First-principles data

## antiperovskite InNd₃N (Pm-3m, no. 221)
r2SCAN results
calculated density: 7.34 g/cm³
decomposition energy ΔE_d (compound minus competing phases): -111 meV per atom
density of states at the Fermi energy: 0.36 per eV per atom

## cubic barium titanium oxide (Pm-3m, no. 221)
r2SCAN+rVV10 results
formation energy from the elements: -3.49 eV atom⁻¹
experiment: BaTiO3 (P4mm): formation enthalpy -1659.8 kJ/mol (298 K)

## Cu7GaAl4 (C2/m)
r2SCAN results
V/N: 13.7 Å³ per atom

## TaNb2Te6 (C2/m)
r2SCAN+rVV10 results
total magnetic moment per atom: 0.00 μB per atom

## RhTbSb (Pnma, no. 62)
r2SCAN+rVV10 results
calculated density: 10.12 g/cm³
decomposition energy ΔE_d (compound minus competing phases): -58 meV per atom
density of states at the Fermi energy: 0.47 per eV per atom

## Ca3Ir (Pnma), (111) surface
r2SCAN results
surface energy per unit area: 0.67 J m⁻²

## (122) PdIr₃La₆ surface (Amm2, no. 38)
r2SCAN results
surface energy per unit area: 0.78 J m⁻²

## VBi₆O₁₂ (R-3, no. 148)
r2SCAN+rVV10 results
formation energy from the elements: -1.49 eV atom⁻¹

## CoSrSi (P4/nmm, no. 129)
r2SCAN results
calculated density: 4.23 g/cm³
decomposition energy ΔE_d (compound minus competing phases): -15 meV per atom
cohesive energy per atom: 4.14 eV atom⁻¹
density of states at the Fermi energy: 0.48 per eV per atom

## Cu3In2GaSe6 (C2)
HSE06 results
theoretical band gap: 0.99 eV

## In3GaSb4 (I-42m), interstitial S
the study of a defect (r2SCAN+rVV10, against HSE06's band edges) results
defect formation energy at mid-gap under the most favorable growth conditions: 1.97 eV
ΔE_f of the interstitial (E_F at mid-gap, μ of the pure element): 0.84 eV

## Al₂Zn₃Ag₄ (P-1, no. 2)
r2SCAN results
G-modulus: 44 GPa
elastic modulus: 116 GPa

## NaLuGeO4 (Pnma)
HSE06 results
theoretical min. direct gap: 5.53 eV
theoretical electronic band gap E_g with SOC included: 5.49 eV
calculated density: 5.90 g/cm³
decomposition energy ΔE_d (compound minus competing phases): -38 meV per atom

## Al₄Mn₁₃Bi₂Ge₂O₂₈ (C2/m, no. 12)
r2SCAN+U results
V/N: 12.0 Å³ per atom

## Cu2HgSnSe3S (Cm), (001) surface
the study of adsorption in HSE06 (starting from r2SCAN+rVV10's structures) results
remark: on one of two sides that nearly tie
HSE06 ΔE_ads(H): 0.88 eV

## Ge₃TeSe₂ (P-3m1, no. 164)
r2SCAN+rVV10 results
total magnetic moment per atom: 0.00 μB per atom

## (111) calcium tetraboride surface (P4/mbm, no. 127)
LDA results
work function Φ: 3.69 eV

## MnCeTeO₆ (P-31c, no. 163)
r2SCAN+U results
formation energy from the elements: -2.26 eV atom⁻¹

## SnAg₃Li₃ (R3m, no. 160)
r2SCAN+rVV10 results
compression modulus: 49 GPa

## Hf₃₆O (P-3m1, no. 164), without spin polarization
r2SCAN results
calculated density: 13.24 g/cm³
cohesive energy per atom: 6.43 eV atom⁻¹
density of states at the Fermi energy: 0.587 per eV per atom

## BaBi3Fe3TiO12 (P1)
r2SCAN results
calculated density: 7.25 g/cm³
decomposition energy ΔE_d (compound minus competing phases): 16 meV per atom
cohesive energy per atom: 5.04 eV atom⁻¹

## Rh₂CaO₄ (Pnma, no. 62)
r2SCAN results
donor level depth E_C − E_D (hydrogenic model): 101.0 meV
donor Bohr radius: 5.6 Å
static dielectric constant for point-charge screening: 12.8

## TlAuO2 (R-3m), (11-20) surface
r2SCAN results
surface energy per unit area: 0.64 J m⁻²

## CdMg₃S₄ (P-43m, no. 215)
r2SCAN+rVV10 results
calculated density: 2.82 g/cm³
decomposition energy ΔE_d (compound minus competing phases): 44 meV per atom
cohesive energy per atom: 3.81 eV atom⁻¹

## LaAsS₄ (P2₁/m, no. 11)
G0W0 with spin-orbit coupling results
theoretical band gap: 2.78 eV

## SnLaO (P4/nmm, no. 129), without spin polarization
r2SCAN results
V/N: 23.5 Å³ per atom

## (110) NiAs₂O₄ surface (P4₂/mbc, no. 135)
r2SCAN+U results
E_ad of H₂O on a metal(loid) cation: -0.62 eV
E_ad of NH₃ on a metal(loid) cation: -0.83 eV
E_ads(H₂O) − E_ads(NH₃) on a metal or metalloid ion: 0.21 eV

## ScZr2N3 (P63mc)
r2SCAN results
G-modulus: 172 GPa
elastic modulus: 418 GPa

## Sr₃P₃N₇ (P2/c, no. 13)
HSE06 results
theoretical min. direct gap: 4.66 eV
theoretical electronic band gap E_g with SOC included: 4.54 eV

## MgHf2Ni9 (R-3m), (01-12) surface
r2SCAN results
surface energy per unit area: 2.20 J m⁻²

## Y20Si11Bi (Amm2)
r2SCAN results
formation energy from the elements: -0.79 eV atom⁻¹

## BaMg2Pt (Cmcm)
r2SCAN+rVV10 results
total magnetic moment per atom: 0.00 μB per atom